When NbSbO4 (Pna21) is measured, the refractive index is 2.419 (stibiocolumbite, at 589 nm, middle principal value, natural mineral, may contain Ta). When NbSbO4 (Pna21) (on the r2SCAN+rVV10 structure) is calculated with r2SCAN (remark: of the electrons alone, at long wavelengths), the refractive index n is 2.40 and the birefringence δ is 0.0545.

When SmAlO<sub>3</sub> perovskite is calculated with r²SCANh (remark: of the electrons alone, at long wavelengths), the refractive index n is 1.99 and the birefringence δ is 0.0366.

In experiments on PbSe (Fm-3m), the refractive index is 4.59 (at 3000 nm, 298 K, reflection coefficient). When rock-salt PbSe (using the r2SCAN-rVV10 relaxed structure) is calculated with PBEsol (remark: on the structure from r²SCAN+rVV10, of the electrons alone, at long wavelengths), the refractive index n is 4.85 and the birefringence δ is 0.000.

Experimentally, ZnS (F-43m) has a refractive index of 2.37 (zincblende, average index). Experimentally, ZnS (wurtzite, P63mc) has a size of the birefringence of 0.004 (single crystal, at 1400 nm). We ran B3LYP on zinc-blende ZnS (F-43m) (remark: of the electrons alone, at long wavelengths) and found that its refractive index n is 2.28 and its birefringence δ is 0.000.

We ran HSE06+D3 on BaTm2ZnO5 (Pnma) (remark: of the electrons alone, at long wavelengths) and found that its refractive index n is 1.99 and its birefringence δ is 0.0136.

Experimentally, ZnSiP2 (I-42d) has a refractive index of 3.31 (at 600 nm, in the basal plane, 300 K) and a size of the birefringence of 0.007 (at 2066 nm, 300 K). When chalcopyrite ZnSiP<sub>2</sub> (I-42d) is calculated with r2SCAN (remark: of the electrons alone, at long wavelengths), the refractive index n is 3.06 and the birefringence δ is 0.0211.

We ran PBE on NdAlO<sub>3</sub> perovskite (R-3c) (remark: of the electrons alone, at long wavelengths) and found that its refractive index n is 2.13 and its birefringence δ is 0.0317.

When Ho-211 (BaHo<sub>2</sub>CuO<sub>5</sub>) is calculated with HSEsol (remark: of the electrons alone, at long wavelengths), the refractive index n is 2.07 and the birefringence δ is 0.0591.